First-principles data

Within r2SCAN+rVV10, Ag4P3 (C2/m) is found to have a formation enthalpy of 0.02 eV per atom.

Nb4Si (P4_2/mmc) was studied in r²SCAN, where its formation enthalpy equals -0.33 eV per atom.

Within r²SCAN, Mg4SnB2 (C2/m) is found to have a formation enthalpy of -0.13 eV per atom.

RuIrO5 (P21/c) was studied in r2SCAN+U+rVV10, where its formation enthalpy equals -0.82 eV per atom.

Within r2SCAN+rVV10, YCF7 (P2_1) is found to have a formation enthalpy of -3.04 eV per atom.

Bi2NiO5 (P-1) was studied in r2SCAN+U+rVV10, where its formation enthalpy equals -1.17 eV per atom.

La3TiO6 (P21/m) was studied in r2SCAN+U, where its formation enthalpy equals -3.64 eV per atom.

Within r2SCAN+rVV10, CrSn3P4 (P2/c) is found to have a formation enthalpy of 0.00 eV per atom.

Within r2SCAN+rVV10, CuScSnS3 (Cmc21) is found to have a formation enthalpy of -1.15 eV per atom.

Within r²SCAN, SrSc3As3 (P3m1) is found to have a formation enthalpy of -1.31 eV per atom.

Within HSE, LiCd2InTe4 (I-4) is found to have a formation enthalpy of -0.68 eV per atom.

Within r2SCAN+rVV10, MgSi2Se5 (C222_1) is found to have a formation enthalpy of -0.68 eV per atom.

Within r2SCAN+rVV10, AgScSe2 (P3m1) (no spin) is found to have a formation enthalpy of -1.25 eV per atom.

Within r²SCAN, MnCoAl2 (P4_2/mmc) is found to have a formation enthalpy of -0.39 eV per atom.

CaAgCuCl4 (P2_1) was studied in r²SCAN, where its formation enthalpy equals -1.50 eV per atom.

Within r2SCAN+rVV10, Al2Te3 (P2_1/c) is found to have a formation enthalpy of -0.53 eV per atom. In experiments on Al2Te3 (phase not stated), the formation enthalpy is -78 kcal/mol (298 K, combustion microbomb calorimetry).